When the ALD surface step H2* + Cl* → HCl* + H* on Mo(321) with 7.2 nm⁻² of preadsorbed Cl (surface cell area 1.11 nm²) is calculated with r2SCAN+rVV10//rev-vdW-DF2 (remark: the same calculation in rev-vdW-DF2 missed its lab check on clean surfaces' barriers; the barrier may be too high, as the path starts above the reactants' lowest state), the energy barrier measured from the isolated adsorbed reactants is 1.72 eV and the activation barrier for the back reaction starting from separately adsorbed products is 0.55 eV. We ran RPBE//rev-vdW-DF2 on the reaction Ni(tmeda)(C2H5)Cl* + H* → Ni(tmeda)Cl* + C2H6* on Al-terminated NiAl(100) (tmeda: tetramethylethylenediamine) (remark: a bond is so stretched that an adsorbate may be little more than its pieces; a pose with a barely broken bond is lower; an earlier saddle may be higher) and found that its energy barrier measured from the isolated adsorbed reactants is 0.13 eV. We ran optB88-vdW//rev-vdW-DF2 on the reaction Ru(EtCp)(dmpd)* + O* → Ru(CH3C(CH)CHC(CH2)CH3)(EtCp)* + OH* on Ru(10-15) precovered with 5.9 O per nm² (1.69 nm² cell, dmpd: 2,4-dimethylpentadienyl) (remark: the same calculation in rev-vdW-DF2 missed its lab check on clean surfaces' barriers; the layer rearranges into a higher form than its reference, and a lower one may exist; the barrier may be far too high, as the path may not begin at the reactant's lowest pose; the search may have missed a lower arrangement of the layer) and found that its energy barrier measured from the isolated adsorbed reactants is 2.25 eV. When Co(TMEDA)Cl2* + B* → Co(TMEDA)Cl* + BCl* on Co(0001) (tmeda: tetramethylethylenediamine) is calculated with optB88-vdW//rev-vdW-DF2 (remark: the same calculation in rev-vdW-DF2 missed its lab check; a bond is so stretched that an adsorbate may be little more than its pieces; the path may not begin at the reactant's pose; only an estimate, as no saddle converged; further bonds break past the saddle), the energy barrier measured from the isolated adsorbed reactants is 0.98 eV. We ran RPBE//rev-vdW-DF2 on the conversion of adsorbed Rh(cod) and adsorbed O into adsorbed Rh(cyclo[CH2CH2CHCHCH2CHCHCH]) and adsorbed OH on rhodium(100) (cod: 1,5-cyclooctadiene) and found that its energy barrier measured from the isolated adsorbed reactants is 1.21 eV. We ran rev-vdW-DF2 on the reaction Ir(C2H4)2(Cp)* + H* → Ir(C2H4)2* + CpH* on Ir(100) (remark: this method missed its lab check; only an estimate, as no saddle converged) and found that its energy barrier measured from the isolated adsorbed reactants is 0.40 eV. When Al(CH3CH(CH2)CH3)* + H* → Al* + CH3CH(CH3)CH3* on Al/Ru-terminated RuAl(110) is calculated with r2SCAN+rVV10//rev-vdW-DF2 (remark: the same calculation in rev-vdW-DF2 missed its lab check; the slab's lower magnetic state isn't used), the energy barrier measured from the isolated adsorbed reactants is 1.85 eV. We ran RPBE//rev-vdW-DF2 on the reaction Cu(Me-amd)* + H* → Cu* + HMe-amd* on Al-terminated θ-CuAl2(001) precovered with 16.4 H per nm² (1.46 nm² cell, HMe-amd: N,N'-dimethylacetamidine, Me-amd: N,N'-dimethylacetamidinate) (remark: the surface itself rearranges; the layer rearranges into a higher form than its reference, and a lower one may exist; an adsorbed state may be short-lived; it may split as it lands; the barrier may be too high, as the path starts above the reactants' lowest state; the search may have missed a lower arrangement of the layer; may include a further rebuilding of the surface; a lower path, on which other bonds change too, may exist; the barrier may be too low, as DFT didn't follow the whole path; DFT didn't follow the whole path) and found that its energy barrier measured from the isolated adsorbed reactants is 2.48 eV.